Simulation summary

melt-quenched amorphous InGaZnO4 (quench rate 3 K/ps), Zn atom (bonded to 5 O at 1.96 to 2.21 Å), defect-free, quenched sample 7; HSE06 on r²SCAN geometries (remark: such values missed their lab check; a learned potential made the glass); quadrupole coupling C_Q of ⁶⁷Zn -24.5 MHz